Computed values

Task: estimate the r2SCAN+rVV10 result for a (001)-oriented surface of triclinic Na6Nb5SbF36 (P1) (remark: from the mean of two unlike faces).
Answer: semi-local DFT ionization potential (IP) 10.98 eV and electron affinity (semilocal DFT) 4.95 eV

Q: What does r2SCAN+rVV10 give for a (0001)-oriented surface of rhombohedral K2Bi(BO3)(CO3) (R-3m) (against: Si)?
A: The semi-local DFT ionization potential (IP) is 4.14 eV and the electron affinity (semilocal DFT) is 0.53 eV.

Task: estimate the r2SCAN+rVV10 result for a (010)-oriented surface of orthorhombic TlGaO2(OH)2 (Pmn21).
Answer: semi-local DFT ionization potential (IP) 7.38 eV and electron affinity (semilocal DFT) 5.92 eV

Task: estimate the r²SCAN result for a (100)-oriented surface of perovskite LaLuO3.
Answer: semi-local DFT ionization potential (IP) 5.57 eV and electron affinity (semilocal DFT) 0.92 eV

Task: estimate the r2SCAN+rVV10 result for a (100)-oriented surface of monoclinic PtBr2F2 (P21/c).
Answer: semi-local DFT ionization potential (IP) 8.14 eV and electron affinity (semilocal DFT) 6.66 eV

Q: What does r2SCAN+rVV10 give for a (11-21)-oriented surface of trigonal Li2PbTeO6 (P312)?
A: The semi-local DFT ionization potential (IP) is 6.46 eV and the electron affinity (semilocal DFT) is 5.51 eV.

Q: What does r2SCAN+rVV10 give for the (-111) surface of InPSe2S2 (P1) (remark: from the mean of two faces 0.8 eV apart; about 0.4 eV more on a face of like energy)?
A: The semi-local DFT ionization potential (IP) is 6.31 eV and the electron affinity (semilocal DFT) is 4.11 eV.

Task: estimate the r2SCAN+rVV10 result for the (01-15) surface of Ba3Ge2H2O6 (R-3m) (remark: the crystal distorts in a learned potential).
Answer: semi-local DFT ionization potential (IP) 5.64 eV and electron affinity (semilocal DFT) 1.02 eV

Task: estimate the r2SCAN+rVV10 result for a (001)-oriented surface of monoclinic Cd4(SH)S3Cl (P21/m).
Answer: semi-local DFT ionization potential (IP) 6.25 eV and electron affinity (semilocal DFT) 4.30 eV

Task: estimate the r2SCAN+rVV10 result for a (100)-oriented surface of tetragonal Li2TeO4 (P4122).
Answer: semi-local DFT ionization potential (IP) 6.79 eV and electron affinity (semilocal DFT) 3.51 eV

Q: What does r²SCAN give for a (112)-oriented surface of triclinic LaSc(BO3)2 (P-1) (against: SiC) (remark: about 1.1 eV more on a face of like energy)?
A: The semi-local DFT ionization potential (IP) is 6.96 eV and the electron affinity (semilocal DFT) is 1.73 eV.

Task: estimate the r2SCAN+rVV10 result for a (110)-oriented surface of tetragonal Pb2TiO4 (P42/mbc) (against: water) (remark: the crystal distorts in a learned potential).
Answer: semi-local DFT ionization potential (IP) 4.55 eV and electron affinity (semilocal DFT) 2.55 eV

Task: estimate the r²SCAN result for a (01-12)-oriented surface of rhombohedral AgAlF6 (R-3) (atoms: as cut).
Answer: semi-local DFT ionization potential (IP) 10.22 eV and electron affinity (semilocal DFT) 8.86 eV

Q: What does r2SCAN+rVV10 give for a (001)-oriented surface of tetragonal KLiO (P4/nmm)?
A: The semi-local DFT ionization potential (IP) is 1.49 eV and the electron affinity (semilocal DFT) is -2.65 eV.

Q: What does r2SCAN+rVV10 give for a (10-10)-oriented surface of trigonal RaZn3O4 (P3121)?
A: The semi-local DFT ionization potential (IP) is 4.46 eV and the electron affinity (semilocal DFT) is 2.80 eV.

Task: estimate the r²SCAN result for a (100)-oriented surface of orthorhombic Al2Se3 (Imm2).
Answer: semi-local DFT ionization potential (IP) 5.79 eV and electron affinity (semilocal DFT) 3.77 eV

Q: What does r2SCAN+rVV10 give for the (001) surface of Sr2BiInO6 (P21/c) (against: water) (remark: from the mean of two faces 1.6 eV apart; about 1.5 eV more on a face of like energy)?
A: The semi-local DFT ionization potential (IP) is 5.51 eV and the electron affinity (semilocal DFT) is 3.96 eV.

Q: What does r2SCAN+U+rVV10 give for a (0001)-oriented surface of CdCl2-type NiO2?
A: The semi-local DFT ionization potential (IP) is 8.78 eV and the electron affinity (semilocal DFT) is 7.22 eV.

Q: What does r²SCAN give for the (110) surface of KNaTlAlF6 (F-43m) (remark: about 1.5 eV less on a face of like energy)?
A: The semi-local DFT ionization potential (IP) is 6.74 eV and the electron affinity (semilocal DFT) is 0.84 eV.

Q: What does r2SCAN+rVV10 give for the (100) surface of CsLiO (P21/c)?
A: The semi-local DFT ionization potential (IP) is 2.04 eV and the electron affinity (semilocal DFT) is -1.19 eV.

Task: estimate the r2SCAN+rVV10 result for a (20-1)-oriented surface of monoclinic V2O5·3H2O (C2) (atoms: as cut).
Answer: semi-local DFT ionization potential (IP) 7.22 eV and electron affinity (semilocal DFT) 6.96 eV

Q: What does r2SCAN+rVV10 give for a (0001)-oriented surface of rhombohedral CaCdIn(OH)S3 (R-3m) (against: water)?
A: The semi-local DFT ionization potential (IP) is 7.05 eV and the electron affinity (semilocal DFT) is 5.51 eV.

Q: What does r2SCAN+rVV10 give for a (100)-oriented surface of monoclinic BaThS4 (P21) (against: TiO2)?
A: The semi-local DFT ionization potential (IP) is 5.36 eV and the electron affinity (semilocal DFT) is 4.08 eV.

Task: estimate the r2SCAN+rVV10 result for a (001)-oriented surface of orthorhombic Ba6Ga2TeO12 (Fmmm).
Answer: semi-local DFT ionization potential (IP) 3.33 eV and electron affinity (semilocal DFT) 0.38 eV